Simulation summary

r²SCAN gives hexagonal AsCSc2 (P6_3/mmc) a formation energy of -0.98 eV/atom.
r²SCAN predicts that monoclinic CuGa2La8 (C2/m) has a formation energy of -0.29 eV/atom.